With r²SCAN+rVV10, we obtain for a Pca2_1 HfO2 (001) slab in vacuum (6 cation layers) (polar axis c, 1×2 cell, with 2 × (OH⁻ added on the positive face and H⁺ added on the negative face), doped with 1 Zr for Hf per 52 Å² cell, dopants in the outermost cation layer at the polarization's negative face) (remark: not checked against measurements) a solution energy (taking up monoclinic ZrO2 and giving off monoclinic HfO2) of -0.162 eV per Zr.